LiZn<sub>2</sub>GaO<sub>4</sub> (lithium zinc gallium oxide) (space group #121) was studied in DFT (r2SCAN), where its lattice parameter a equals 4.507 angstrom and its c-axis length equals 8.872 angstrom.
Within DFT (r2SCAN), Ti<sub>8</sub>N<sub>3</sub>O (space group #12) is found to have a lattice parameter a of 9.539 angstrom, a b-axis length of 5.966 angstrom and a c-axis length of 7.025 angstrom.